PBE0-D3(BJ) on r2SCAN+rVV10 geometries gives one H2 molecule in compacted amorphous SiO2 (bottleneck geometry for a single cell: centre to nearest atom of the empty glass 1.84 Å, ring composition 10 Si and 10 O, shortest guest–glass separation H···O 2.16 Å) (remark: not checked against measurements; the glass is a bond-switching model) a barrier to permeation (highest point of the easiest path through the glass, relative to the free gas) of 0.68 eV and a barrier to diffusion (highest point of the easiest path through the glass, relative to the lowest site) of 0.79 eV.